Q: What does PBEsol with a finer k-mesh on r2SCAN+rVV10 geometries give for a shorted capacitor of tetragonal (P4mm) PbZr0.5Ti0.5O3 (001) between Ag(001) electrodes (16 cation planes thick, ending in (Zr,Ti)O2 below and PbO above, ordered alloy, fcc Ag strained to fit the film, single domain) (remark: not checked against measurements; an interface reacted)?
A: The ΔE (Pup state minus P_down state) is -1.02 J/m^2.

Q: What does optB86b-vdW on r2SCAN geometries give for Be at the Mo position in MoP (space group No. 187) (rich limits from the elemental reference phases or the onset of spontaneous vacancy formation, neglecting secondary compound phases) (remark: not checked against measurements)?
A: The dissolution energy of Be from bulk Be (Mo-rich) is 2.63 eV and the dissolution energy of Be from bulk Be (P-rich) is 1.26 eV.

Q: What does ωB97M-V/SMD//B3LYP-D4 give for the aqueous cleavage of the Si-Ge bond of SiF3-Ge(SiH3)3 (a cluster model of SiGe) by OH⁻ (3 further explicit waters, etchant at 1 mol/L, associative path) (remark: this method missed its lab check)?
A: The electronic energy of the first intermediate (adduct) relative to the separated reactants is -154.3 kJ mol⁻¹, the electronic energy of TS2 (Si-Ge bond cleavage) relative to the separated reactants is -125.7 kJ mol⁻¹, the electronic energy ΔE of intermediate 2 (after bond scission, with a new group bound to the centre) referenced to the free reactants is -134.7 kJ mol⁻¹, the TS3 electronic energy referenced to the free reactants (Si-O bond-forming step) is -130.3 kJ mol⁻¹, the ΔEel of INT3 relative to the separated reactants, bond broken and new group on the center is -149.8 kJ mol⁻¹ and the ΔE_elec(separated reactants → TS4, H transfer) is -139.7 kJ mol⁻¹.

Q: What does HSE06 ΔSCF on r2SCAN+rVV10 geometries give for an N atom (bonded to C and Ta) of intact adsorbed Ta(NtBu)(NEt2)3 on pristine p(2×2)-reconstructed Si(100) with buckled dimers (adsorption density 0.42 nm⁻²) (remark: not checked against measurements; at best metastable, as a reacted form is lower)?
A: The core-level N 1s binding-energy shift (relative to N bonded to C and Ta in gaseous Ta(NtBu)(NEt2)3) is 0.76 eV.

Task: estimate the r2SCAN molecular dynamics result for the recoil ejection of MoO2 from the surface of monolayer of MoS2 with S replaced by O at 2.9 per nm² (E_kick = 19.18 eV away from the surface along its normal, on MoO2 as a whole incl. bridging ligands, single run, 4 Mo-S and 4 O-Mo anchoring bonds, Mo 1.66 Å below the topmost atom, 1.40 nm² cell, 0 K).
Answer: MoO2 center-of-mass kinetic energy along the surface normal at 9.85 fs 15.19 eV, MoO2 center-of-mass kinetic energy along the surface normal at 23.33 fs 8.20 eV, MoO2 center-of-mass kinetic energy along the surface normal at 38.95 fs 6.07 eV, MoO2 center-of-mass kinetic energy along the surface normal at 54.53 fs 5.02 eV, MoO2 center-of-mass kinetic energy along the surface normal at 75.9 fs 3.56 eV and MoO2 center-of-mass kinetic energy along the surface normal at 96.1 fs 3.04 eV

Q: What does DFT-r2SCAN give for an O atom (bonded to 1 Ga and 3 Zn; 3.98 Å from the defect) at interstitial H (charge -1; as a hydroxyl; nearest metals Ga at 2.5 Å, Ga at 2.6 Å, Zn at 2.6 Å, Zn at 2.9 Å and Zn at 3.4 Å) in amorphous Ga-Zn-O with Ga:Zn = 1:1 (remark: such values missed their lab check; a learned potential made the glass; metals trap two of the electrons; includes a lasting rearrangement of the glass)?
A: The nuclear quadrupole coupling constant C_Q of ¹⁷O is -1.30 MHz and the EFG asymmetry parameter η is 0.37.

Task: estimate the DFT-r2SCAN result for the B atom at the Cu/Ta2N coincidence interface with Cu(111) parallel to Ta-terminated trigonal Ta2N(0001) (lowest-energy interstitial position, area per solute 0.72 nm², commensurate at 13:9 surface cells, twist angle of 13.9°, in-plane strains of -1.2% and -1.2% in Ta2N) (remark: not checked against measurements; an idealized interface, with no sites tried inside the Ta2N).
Answer: solute binding energy relative to an interstitial site in bulk Cu, negative if bound -1.14 eV

Q: What does ωB97M-V//r2SCAN+rVV10 give for RuCp2 adsorbed on GaAs(110), with one OH on each top Ga and one H on each top As (molecular adsorbate, areal density 0.74 nm⁻²) (remark: not checked against measurements; the surface is metastable, as it has a lower form)?
A: The energy of adsorption, negative when adsorption is favorable is -0.69 eV.

Q: What does r2SCAN+rVV10 give for a surface Ge atom (bonded to 3 Ge, and to Cl of the adsorbate; 1.7 Å below the adsorbate-free surface's top heavy atom) beside reacted HCl (split into Cl (on Ge) and H2O (with OH from the slab, with no bond to the surface)) on OH/H-terminated Ge(100)-(2×1) (one of each per dimer, all OH on the same side of the dimer row) (adsorption density 0.78 nm⁻²) (remark: other products may be lower)?
A: The shortest Ge–Ge bond is 2.44 Å, the max. Ge-Ge bond distance is 2.50 Å and the d(Ge–Cl_ads) is 2.23 Å.

Task: estimate the rev-vdW-DF2 result for the reaction AlCl* → Al* + Cl* on Al/Rh-terminated RhAl(110) precovered with 5.9 Cl per nm² (1.01 nm² cell) (remark: this method puts whole depositions too far uphill; an adsorbed state may be short-lived).
Answer: energy of reaction with all species adsorbed separately 1.26 eV

Q: What does DFT-r2SCAN give for Mn substituting for Si at the coincidence interface of Si-terminated CoSi2(111) with N-terminated wurtzite AlN(000-1) (most stable site, one solute atom per 1.10 nm², matched at 9:13 surface cells, rotated by 13.9°, AlN strained by 0.7% and 0.7%) (remark: an idealized interface, with no sites tried inside the AlN)?
A: The Voronoi atomic volume of segregated Mn is 12.7 Å^3.

Task: estimate the rev-vdW-DF2 result for Ni(CO)3 on the Al-terminated (10-11) surface of Ni2Al3 (remark: a bond is so stretched that an adsorbate may be little more than its pieces; some starts fell apart, so it may be short-lived).
Answer: minimum adsorbate–surface Ni–Al distance 2.51 Å, minimum adsorbate–surface C–Al distance 1.95 Å, minimum adsorbate–surface O–Al distance 1.91 Å, d_Ni–C of the adsorbed species 1.78 Å and longest intra-adsorbate C-O bond length 1.46 Å

Task: estimate the DFT-r2SCAN result for Mg-Hf codoped zincblende Al0.67Sc0.33N with 4.17% and 4.17% of the cations replaced, respectively (unstressed, disorder represented by a single Al28Sc16Hf2Mg2N48 quasirandom cell) (remark: the same calculation in HSE06 missed its lab check).
Answer: computed bandgap energy (counting any defect levels) 3.0 eV

Q: What does r2SCAN with a full core hole give for an O atom (neighbours Ga at 1.90 Å (which has 4 O), Ga at 1.94 Å (4 O), Ga at 2.03 Å (6 O), In at 2.38 Å (6 O); 3.9 Å from the defect) at an O vacancy (charge +2; the missing O was bonded to 3 Ga; nearest metals Ga at 2.2 Å, Ga at 2.2 Å, Ga at 2.8 Å, Ga at 2.9 Å and Ga at 3.5 Å) in amorphous In-Ga-O with In:Ga = 1:1 (broadening = 1 eV, energy calibrated to expt. ZnO peak) (remark: such values missed their lab check; a learned potential made the glass)?
A: The O K-edge onset energy (σ = 0.25 Mb) is 532.97 eV, the O K-edge XAS centroid (528–548 eV) is 538.48 eV, the O K-edge XAS peak position (1st of 2 peaks) is 535.1 eV and the photon energy of O K-edge absorption peak 2 of 2 is 537.6 eV.

Q: What does r2SCAN+rVV10//rev-vdW-DF2 give for Co(CH2CHCH2)(CO)3 on Co/Si-terminated CoSi(100) with 6.4 preadsorbed Cl atoms/nm² (A = 1.56 nm²) (remark: the same calculation in rev-vdW-DF2 missed its lab check on clean surfaces; the surface itself rearranges; the energy of spin polarization is rev-vdW-DF2's; the layer rearranges into a higher form than its reference, and a lower one may exist; an adsorbed state may be short-lived; the slab's lower magnetic state isn't used)?
A: The ΔE_ads relative to the clean surface (positive = weaker adsorption) is 1.47 eV.

Q: What does DFT-HSE06 give for Ge at the Zr position neighboring Hf at the Zr position in baddeleyite (ZrO2) (charge +1, spin 1/2, about C1 symmetry, nucleus: O with 1 Hf at 2.13 Å and 2 Zr at 2.21 to 2.22 Å, with the most spin)?
A: The ¹⁷O isotropic hyperfine coupling constant is -50.2 MHz, the ¹⁷O anisotropic hfi parameter (A∥ − a)/2 is -119 MHz, the oxygen-17 quadrupole coupling constant (QCC) is -12.6 MHz, the EFG asymmetry parameter η is 0.07, the N↑ − N↓ in the atom's Voronoi cell is 0.767 electrons and the local s-channel spin population (PAW-sphere projection) is 0.012 electrons.